Within ωB97M-V/SMD//B3LYP-D4, the aqueous cleavage of the Si-Br bond of Si(SiH3)3-Br (a cluster model of silicon after a halogen's etch) by HO2⁻ (keeping its O-O bond) (3 further explicit waters, etchant at 1 mol/L, associative path) (remark: this method missed its lab check; rough, as its top isn't a saddle) is found to have a zero-point vibrational energy (ZPVE) contribution to the Gibbs energy of activation at 25 °C of 0.7 kJ/mol, a thermal enthalpy component of the free energy barrier at 25 °C of 5.2 kJ/mol and an entropic barrier −TΔS‡ at 25 °C of 41.5 kJ/mol.